Simulation summary

c-silicon, Al on a lattice site complexed with the Ni interstitial, in its lowest form at each charge; DD-r2SCAN; P_min (q = 0), lowest principal value of the elastic dipole tensor Pij (P > 0 for expansion) 2.4 eV; intermediate eigenvalue of the elastic dipole tensor in charge state 0 (positive for lattice expansion) 7.5 eV; largest principal value of the elastic dipole tensor in charge state 0 (positive for lattice expansion) 10.6 eV
NMe3 adsorbed on bare Cu(111), coverage 1.14 per nm², intact; r2SCAN+rVV10; shortest bond length between an N atom of the adsorbate and an Cu atom of the surface 2.19 Å; largest-magnitude change in C-N bond length on adsorption (signed) 0.023 Å
α-cristobalite SiO₂(101) terminated by 4.9 non-geminal single silanol groups per nm², reaction O-H* + HfI4 → O-HfI3* + HI (first ligand exchange), 1.63 nm² cell; HSE06-D3(BJ)//r2SCAN+rVV10 (remark: r2SCAN+rVV10 missed its lab check on barriers; a lower path may exist); forward reaction barrier from the adsorbed state 0.49 eV; transition-state energy relative to the separated reactants -0.82 eV; ΔE‡_rev (referenced to an intermediate) 0.37 eV; energetic span δE, max(Ej − Ei) with state j after state i, desorption included 0.80 eV
pristine Ir(111), N atom (bonded to 2 C and Ti) of intact adsorbed Ti(NMe2)4, coverage 0.98 per nm²; r2SCAN+rVV10; min. N-C bond distance 1.44 Å; maximum N–C bond length 1.45 Å; N-Ti bond distance 1.99 Å; height above the topmost non-hydrogen atom of the adsorbate-free surface 4.5 Å
amorphous phase of In-Ga-Zn-O with 1:1:2 cation stoichiometry, nearest metal to an H on metal at an O vacancy holding two H (charge 0); r²SCAN (remark: such values missed their lab check, which had only other elements; a learned potential made the glass; some sites include a lasting rearrangement of the glass); mean absolute ¹¹⁵In NQCC (C_Q) for 5 sites occupied by In 321 MHz; ¹¹⁵In nuclear quadrupole coupling constant C_Q (absolute value, minimum over 5 indium sites) 193 MHz; upper end of the range of ¹¹⁵In C_Q magnitudes at 5 indium sites 447 MHz; spread (1 s.d.) in the absolute value of the nuclear quadrupole coupling constant C_Q of ¹¹⁵In among 5 sites where the atom is indium 94 MHz
free-standing slab model of the anatase (I41/amd) TiO₂ (101) surface containing 4 cation layers, 2×1 cell, with 1 × (O replaced by 2 F) on each face per 39 Å² cell; r2SCAN+rVV10 (remark: not checked against measurements; these methods wrongly put other TiO2 phases below rutile); energy relative to the bulk rutile (P42/mnm) phase and free HF and H2O at 0 K 56.6 meV per cation; bulk energy difference ΔE (parent crystal minus P42/mnm rutile) -4.3 meV per cation
bare W(110) surface, tricarbonyl(cycloheptatriene)molybdenum adsorbed on a full inhibitor layer of 3-hexyne (bound by hexyne → C6H9* + ½ H2; 3.4 per nm²), 1.48 nm² cell; transition-state theory on optB88-vdW//r2SCAN+rVV10 (remark: not checked against measurements; with estimated vibrations); molecular desorption activation energy from the local Arrhenius slope at 250 °C 0.63 eV; decadic logarithm of the molecular desorption rate constant in s⁻¹ at 150 °C 10.4; decadic logarithm of the molecular desorption rate constant in s⁻¹ at 250 °C 11.9; decadic logarithm of the molecular desorption rate constant in s⁻¹ at 350 °C 12.8
an isolated pair of neutral Ar and Xe atoms, lowest electronic state found, classical scattering by the repulsive part of the potential, by centre-of-mass energy; scalar-relativistic LDA (remark: the same calculation in r2SCAN missed its lab check on noble gases' repulsion below 80 eV); momentum-transfer cross section at 100 eV 5.15 Å²; momentum-transfer cross section at 300 eV 2.96 Å²; momentum-transfer cross section at 1000 eV 1.44 Å²; momentum-transfer cross section at 3000 eV 0.695 Å²
short-circuited MIM structure (insulator: wurtzite AlN(0001), electrodes: CoAl(110)), 8 cation planes thick, CsCl-type CoAl strained to fit the film, abrupt single-domain model, at the interface that the polarization points toward; r2SCAN+rVV10 (remark: not checked against measurements); interlayer spacing between the last cation layer of the film and the first electrode layer 2.44 Å; vertical buckling in the electrode's terminating layer at the interface 0.15 Å; areal charge density σ of the nearer electrode half from Bader analysis -5.44 e/nm²; average net charge on the film's outermost nitrogen atoms from Bader analysis -2.40 e; maximum N–cation rumpling at the film's termination (positive for N outward) -0.60 Å
wurtzite AlN with Ca on 16.7% of the cation sites and Zr on 16.7% of the cation sites, (0001) film at -2% biaxial strain, one quasi-random Al32Ca8Zr8N48 cell, single domain; r2SCAN+rVV10 (remark: not checked against measurements); piezoelectric stress constant e33 1.36 C/m2; piezoelectric stress constant e31 -0.87 C/m2; piezoelectric stress constant e15 -0.52 C/m2; effective piezoelectric stress coefficient e31,f of a clamped film -1.52 C/m2
V_Si near the interface of Si₀.₅Ge₀.₅ grown pseudomorphically on Si(001), 2.1 Å into the Si0.5Ge0.5 from interface 1, at a site bonded to 2 Ge + 2 Si; r²SCAN (remark: one site in one model; a nearby site is lower; a lower state of another sort isn't counted; the same calculation in HSE06 missed its lab check); disproportionation energy U_eff for 2 D^q → D^(q+1) + D^(q−1), q = -1 0.09 eV
Ti₂N (dititanium nitride) (P4₂/mnm), oxygen trapped by the nitrogen vacancy; r2SCAN+rVV10 on rescaled r2SCAN geometries (remark: not checked against measurements); log10 of the vacancy-to-host-atom ratio at which half of the oxygen is trapped at 100 °C -22.9; log10 of the vacancy-to-host-atom ratio at which half of the oxygen is trapped at 400 °C -12.7; log10 of the vacancy-to-host-atom ratio at which half of the oxygen is trapped at 800 °C -7.9
dissociative electron attachment to gas-phase BOCl₂ yielding BOCl⁻ + Cl; CCSD(T)//ωB97X-D3(BJ) (remark: not checked against measurements); thermochemical threshold at 0 K 0.82 eV
low-density amorphous structure of InGaZnO₄ at 4.75 grams per cubic centimetre, In atom (bonded to 5 O; 2.65 Å from the defect) at interstitial H (charge +1; as a hydroxyl; nearest metals Zn at 2.5 Å, Ga at 2.6 Å, Zn at 2.6 Å, In at 2.6 Å and In at 2.8 Å); r²SCAN (remark: such values missed their lab check, which had only other elements; a learned potential made the glass); C_Q (e²qQ/h) of ¹¹⁵In 354 MHz; EFG asymmetry parameter η 0.88
non-crystalline In-Ga oxide of metal composition In:Ga = 1:1, O atom (bonded to 2 In and 1 Ga; 3.20 Å from the defect) (the lower in coupling of 2 such) at an O vacancy (charge 0; the missing O was bonded to 2 In and 1 Ga; nearest metals In at 1.6 Å, In at 1.8 Å, Ga at 2.2 Å, Ga at 3.6 Å and Ga at 3.7 Å); HSE06 on r2SCAN geometries (remark: such values missed their lab check; a learned potential made the glass); ¹⁷O quadrupolar coupling constant C_Q 5.07 MHz
hexagonal lanthanum oxide (P3̄m1), substitutional Ge on the La site complexed with an O vacancy, in its lowest form at each charge; HSE (remark: an unsure charge correction; its two charges lie on unlike sites or axes; not checked against measurements); pressure coefficient of ε(+3/+1) − EV -9 meV/GPa; pressure derivative of the (+3/+1) level depth below the conduction-band minimum 14 meV/GPa
product complex of the gas-phase protolysis Rh(cod)Cp + CH3OH → Rh(CH3O)(cod) + CpH, singlet; cod: 1,5-cyclooctadiene; PW6B95-D3(BJ)//ωB97X-D3(BJ) (remark: not checked against measurements); enthalpy minus the summed enthalpies of the isolated reactants, all at 298 K 88.6 kJ mol⁻¹
Sn-doped polar orthorhombic (Pca2_1) HfO₂ with Sn on 3.12% of the cation sites and uncompensated vacancies on 3.12% of the O sites, stress-free, one quasi-random Hf31SnO62 cell, uniform polarization reversal through the tetragonal structure; r²SCAN (remark: not checked against measurements); end-point energy difference of the switching path (final minus initial) at fixed dopant arrangement 0.1 meV per formula unit; Ps = ΔP/2 along the c axis 48.1 μC/cm²
aqueous Al(OH)F(H2O)-OAl(OH)2(H2O), before any attack on the bond shown by the dash, its lowest tautomer has a proton moved; ωB97M-V/SMD//B3LYP-D4; Wiberg bond order between the central Al and the leaving O 0.42; partial charge on the central Al from IAO population analysis 1.63 e; leaving O atom charge (IAO) -0.90 e; energy of the highest occupied molecular orbital -11.064 eV; lowest unoccupied MO energy (orbital may be spatially diffuse) 0.418 eV
gas-phase ion-pair formation e⁻ + dmap → (CH3)2NCH2CHO⁺ + CH3⁻ + e⁻, parent molecule: 1-dimethylamino-2-propoxyl radical; r2SCAN-D4//ωB97X-D3(BJ) (remark: not checked against measurements); thermochemical threshold at 0 K 8.27 eV
Cu₂O(100) model of the Cu native oxide, with 5.6 bridging OH sites per nm², reaction O-[C4H12NSi]* + Hf(NMe2)4 → O-Hf(NMe2)3* + [C4H12NSi]NMe2 (Hf(NMe2)4 = tetrakis(dimethylamido)hafnium) at a full inhibitor layer of bis(dimethylamino)dimethylsilane (bound by SiMe2(NMe2)2 + H* → SiC4H12N* + C2H7N; 1.4 per nm²), 1.43 nm² cell; rev-vdW-DF2//r2SCAN+rVV10 (remark: not checked against measurements; a higher saddle may lie on the way; an unconfirmed saddle; other bonds change too); transition-state energy relative to the separated reactants 0.98 eV; transition-state energy relative to the adsorbed state 1.73 eV
dissociation of adsorbed C₂H₅ into adsorbed C₂H₄ and H on the Co/Si-terminated CoSi(100) surface; harmonic transition-state theory on RPBE//rev-vdW-DF2; decadic logarithm of the forward rate coefficient in s⁻¹ at 200 °C 5.9; decadic logarithm of the forward rate coefficient in s⁻¹ at 300 °C 7.2; decadic logarithm of the forward rate coefficient in s⁻¹ at 400 °C 8.1; log10 of the backward rate constant in site⁻¹ s⁻¹ at 300 °C and unit coverages 7.4
diamond (carbon), Au on a lattice site; HSE; maximum stable charge state, q_max 2 e; q_min (lowest stable charge state) -2 e
wurtzite ZnO (P63mc), C on O's site, charge -1, spin 1/2, about C1 symmetry, nucleus: Zn with 1 C at 1.95 Å and 3 O at 1.98 to 2.04 Å, 1.95 Å from the atom with the most spin; HSE; CQ(⁶⁷Zn) -21.8 MHz; EFG asymmetry parameter η 0.27; atomic spin population (Voronoi partitioning) 0.044 electrons; s-orbital spin population in the atom's PAW sphere 0.007 electrons; atomic p spin population ρp (PAW sphere) 0.012 electrons; d-orbital spin population in the atom's PAW sphere 0.020 electrons
second transition state in the aqueous cleavage of the Ge-O bond of Ge(OH)3-OGe(OH)3 (a cluster model of GeO2) by HO2⁻ (keeping its O-O bond), 3 further explicit waters, etchant at 1 mol/L, associative path; at this point: Ge-O breaks; B3LYP-D4/C-PCM; r(Ge–O_leaving) 2.630 Å; imaginary frequency (absolute value) 63 1/cm
aqueous [CrF5(H2O)]²⁻, octahedral, quartet; B3LYP-D4/C-PCM with no outer waters; highest harmonic vibrational frequency 3809 1/cm
4H-SiC (P63mc), C on Si's site next to interstitial H, 4H polytype, charge +1, Cs symmetry; PBEsol at r2SCAN's lattice; shortest defect bond length d_H-C from a single-k-point calculation in the 96-site supercell 1.105 Å; average distance between the defect C atom and 3 neighboring C atoms (96-site supercell, single k-point) 1.530 Å
MgO (magnesium oxide) (Fm3̄m), substitutional Se on the O site, neutral, 1e20 defects/cm³; HSE06 (partly with r2SCAN force constants) + T-matrix and Boltzmann transport (remark: the same calculation in r2SCAN missed its lab check); average phonon-defect scattering rate at 2 THz 0.77 ns⁻¹; average phonon-defect scattering rate at 3 THz 4.5 ns⁻¹; average phonon-defect scattering rate at 4 THz 23 ns⁻¹; average phonon-defect scattering rate at 6 THz 180 ns⁻¹; average phonon-defect scattering rate at 8 THz 190 ns⁻¹; average phonon-defect scattering rate at 12 THz 240 ns⁻¹
bare NiAl(110), N atom (bonded to 2 C and Ti, and to Al of the surface; one of 2 alike) of intact adsorbed Ti(NMe2)4, coverage 1.08 per nm²; PBEsol ΔSCF on r2SCAN+rVV10 geometries (remark: not checked against measurements); Fermi-referenced N 1s BE plus the adsorbate-free surface's work function, minus the 1s BE of nitrogen bonded to 2 C and Ti in gas-phase TDMAT 0.22 eV
Si–O bond cleavage by H2O in the PSG cluster model Si(OH)₃-OPO(OH)₂ in aqueous solution, 3 further explicit waters, in pure water, associative path; ωB97M-V/C-PCM//B3LYP-D4 (remark: this method missed its lab check; the change with temperature is unreliable); log₁₀(k_TST/s⁻¹) per bond (pure H₂O, 80 °C) 5.2; log₁₀(k_TST/s⁻¹) per bond (pure H₂O, 160 °C) 5.7
fluorosilicate glass (SiOF) with 7 atomic percent fluorine (model composition Si₃₆F₈O₆₈), reaction Si-O + HF → Si-F + H-O of one molecule with one Si-O bond, at one 1.62 Å bond picked as typical, with the attacked Si bonded to 4 O, and the leaving O to 2 Si at an angle of 142° to the bond; r2SCAN+rVV10 (remark: the glass is a bond-switching model); zero-point correction ΔE_ZPE for the intact molecule adjacent to the bond before reaction (vs. isolated molecule and pristine glass) 0.06 eV; zero-point energy correction to the transition-state energy relative to the free gas and the empty glass -0.01 eV; ZPE-corrected minus uncorrected reaction energy (both measured from the free gas and the empty glass) 0.10 eV
the gas-phase dissociative ionization e⁻ + TiF3(NH3) → TiF2(NH3) + F⁺ + 2 e⁻; r2SCAN-D4//ωB97X-D3(BJ) (remark: not checked against measurements); thermochemical threshold at 0 K 23.66 eV